Calculated properties

r²SCAN+rVV10 run on BiCuTi (No. 51) finished: CIE L* = 76, CIELAB a* = 2, CIELAB yellow-blue coordinate b* = -1, C* = 2
r²SCAN+rVV10 shifted to the HSE06 gap run on Cs2AsTe3 (P21/c) finished: calculated optical absorption onset relative to E_g = 0.16 eV, lowest photon energy with direct absorption coefficient α_dir ≥ 10 μm⁻¹ = 1.81 eV, α at 589 nm (direct transitions only) = 21 per μm, ideal solar cell efficiency for a 0.5 μm thick absorber with direct absorption only = 26.9 %
r²SCAN + SOC run on CH₇N₇O₄ (No. 2) finished: spin splitting ΔE_VB = 0.00 meV, valence-band spin-splitting coefficient α = 0.00 eV Å, spin splitting of the conduction band = 0.00 meV, k-linear conduction-band spin-splitting coefficient = 0.00 eV Å
DFT-r2SCAN run on CrCa₄N₄ (No. 2) finished: m_e* (30° from [11̄1̄]) = 0.64 m0, m_e* at 29° from the (010) plane normal = 1.2 m0, m_e* (4° from [101]) = 3.4 m0
r²SCAN+rVV10 run on MgLaKS₃ (No. 62) finished: hole mass along the a-axis = 0.63 m0, hole effective mass along b = 1.4 m0, hole mass parallel to the c-axis = 9.5 m0
DFT-r2SCAN run on Y2Pd5Ag (I4/mmm) finished: reflectance at 450 nm = 57 %, reflectance at 550 nm = 56 %, reflectance at 633 nm = 53 %, reflectance at 650 nm = 53 %
r²SCAN+U run on MgV2O4 (P1) finished: mean Bader effective charge Q_B of Mg = 1.75 e, mean Bader effective charge Q_B of V = 1.92 e, mean Bader effective charge Q_B of O = -1.40 e
DFT-r2SCAN run on CsAsF₄ (cesium tetrafluoroarsenite) (No. 4) finished: hole effective mass along b = 6.2 m0, effective mass of holes at 5° to the c-axis = 20 m0
DFT-r2SCAN run on AlCaAtO₆ (No. 163) finished: magnitude of C_Q(O) = 8.53 MHz, highest-frequency O NQR line = 2.51 MHz
DFT-r2SCAN run on Sn₄CuIr₃Ca₂ (No. 115) finished: hyperbolic spectral bandwidth Δ(ħω) = 0.00 eV, ⟨ε_2^inter⟩ (800–2500 nm) = 43
r²SCAN+rVV10 run on Bi₂Sr₂Ba₂S (No. 139) finished: effective mass of conduction electrons within the a–b plane = 0.21 m0, m_e*[001] = 1.1 m0
r²SCAN+U run on Sr2Ni(PO4)2 (P21/c) finished: Weiss temperature θ_W = -1.6 K
DFT-r2SCAN run on Mg₂PO₄Cl (No. 33) finished: shortest P–O distance = 1.53 angstrom, shortest Mg–O distance = 2.00 angstrom, shortest Mg–Cl distance = 2.43 angstrom
r²SCAN+rVV10 run on LaLiNa₂Cl₆ (No. 146) finished: calculated E_g (direct) = 5.22 eV
DFT-r2SCAN run on TcKRb₂O₄ (No. 82) finished: mean atomic volume = 20.1 Å3/atom
r²SCAN+U run on GdCu3Fe4O12 (Im-3) finished: ΔH_f = -1.56 eV/atom
r²SCAN+U run on quadruple perovskite Mn₄Cu₃CaO₁₂ finished: ΔE_hull = 0.0 meV atom⁻¹, density = 5.70 g cm⁻³
DFT-r2SCAN run on Cu₂Pt₈Co (No. 12) finished: Co 3d PDOS per atom integrated over occupied states = 7.5, mean energy of the filled cobalt 3d states measured from the Fermi level = -2.86 eV, Pt 5d PDOS per atom integrated over occupied states = 9.0, mean energy of the filled platinum 5d states measured from the Fermi level = -3.46 eV, Cu 3d PDOS per atom integrated over occupied states = 9.7, mean energy of the filled copper 3d states measured from the Fermi level = -2.34 eV
DFT-r2SCAN run on BiFe₂O (No. 141) finished: DOS at E_F with SOC = 0.46 per eV per atom
DFT-r2SCAN run on Ir₆Co₅Fe (No. 10) finished: ω_p = 4.47 eV, Fermi velocity v_F (rms) = 3.62 ×10⁵ m/s, ρλ = 10.1 ×10⁻¹⁶ Ω m², minimum plasma frequency = 3.78 eV, ω_p,max = 4.84 eV, best-axis ρλ = 8.65 ×10⁻¹⁶ Ω m²
r²SCAN+rVV10 run on GeSeS (P21/c) finished: m_e* = 0.66 m0
r²SCAN+rVV10 run on RuHo₄Br₅ (No. 134) finished: mean atomic volume = 28.2 Å3/atom
DFT-r2SCAN run on GaFeMn (No. 107) finished: manganese electric field gradient (V_zz) = -0.14 ×10²¹ V/m², Mn quadrupolar asymmetry parameter η_Q = 0.00, magnitude of C_Q(Mn) = 1.15 MHz, highest-frequency Mn NQR line = 0.346 MHz, iron electric field gradient (V_zz) = 2.21 ×10²¹ V/m², Fe quadrupolar asymmetry parameter η_Q = 0.00
DFT-r2SCAN run on Zr₈C₅ (No. 166) finished: modulus of elasticity in shear = 102 GPa, Young's modulus (Y) = 251 GPa, Poisson ratio = 0.24, density = 6.27 g cm⁻³, bulk modulus = 159 GPa, Ranganathan–Ostoja-Starzewski anisotropy index = 0.21
DFT-r2SCAN run on PtSc₆Te₂ (No. 189) finished: relative change in magnetic moment per unit volumetric strain, (dM/M)/(dV/V) = 1.75, bulk modulus = 79.8 GPa
r²SCAN+rVV10 run on HgK₄P₂ (No. 166) finished: phosphorus electric field gradient (V_zz) = 5.67 ×10²¹ V/m², P quadrupolar asymmetry parameter η_Q = 0.00
r²SCAN+rVV10 run on FeY₇Br₁₂ (No. 2) finished: effective mass of holes at 6° to the a-axis = 1.1 m0, effective mass of holes at 7° to the ac-plane normal = 2.6 m0, hole effective mass at 2° from the c* axis = 22 m0
DFT-r2SCAN run on Zn₁₁PtSc (No. 12) finished: ω_p = 5.15 eV, Fermi velocity v_F (rms) = 6.70 ×10⁵ m/s, ρλ = 13.3 ×10⁻¹⁶ Ω m², minimum plasma frequency = 4.82 eV, ω_p,max = 5.55 eV, best-axis ρλ = 11.8 ×10⁻¹⁶ Ω m²
DFT-r2SCAN run on RuTa₃ (No. 63) finished: product of resistivity and electron mean free path along the least favourable axis = 16.3 ×10⁻¹⁶ Ω m²
r²SCAN+rVV10 run on In₂La₂BaSe₇ (No. 55) finished: shortest In–Se distance = 2.58 angstrom, shortest La–Se distance = 3.01 angstrom, shortest Ba–Se distance = 3.42 angstrom
DFT-r2SCAN run on Nb₁₂O₃₃Se (No. 5) finished: selenium electric field gradient (V_zz) = 3.38 ×10²¹ V/m², Se quadrupolar asymmetry parameter η_Q = 0.26
DFT-r2SCAN run on Zn₂Pt₂Ti (No. 12) finished: density of electronic states at ε_F = 0.46 per eV per atom